compound	case	theory	remark	spin moment change Δms of the FM slab on coating [μB per molecule]
unmodified nickel (111)	ordered monolayer of the alkyne C20H38 (R-C≡CH → RCC* + ½ H2, R = octadecyl), 3.85 molecules per nm², 1 per cell	r2SCAN+rVV10 on rev-vdW-DF2 geometries	not checked against measurements; uncertain by about 0.2 μB	-1.1